Ta-doped HfS2 (P3̅m1), 2.08% Ta_Hf, 3.1×10²⁰ cm⁻³, bulk layered material, ordered neutral dopants, lattice constants fixed at pristine r2SCAN+rVV10 values, SOC neglected; r²SCAN on r²SCAN+rVV10 geometries (remark: not checked against measurements; its carriers are neither clearly free nor bound); theoretical centroid of the majority-spin Ta d-derived in-gap level, measured from the valence band maximum: 1.38 eV; theoretical Ed,min − EV for the majority-spin Ta d level in the gap: 1.18 eV; theoretical top of the majority-spin Ta d impurity band in the band gap, measured from the valence band maximum: 1.47 eV; majority-spin in-gap Ta d level occupation: 27 %; Ta contribution to the Ta d level within the band gap, majority-spin channel: 41 %